At the PBEsol level, monoclinic La₅YSb₆ in #12 shows a volume of 32.7 Å³ per atom. At the MACE-MPA-0 (machine-learned potential) level, monoclinic Al₂Si₂O₇ in #14 shows a volume of 10.8 Å³ per atom.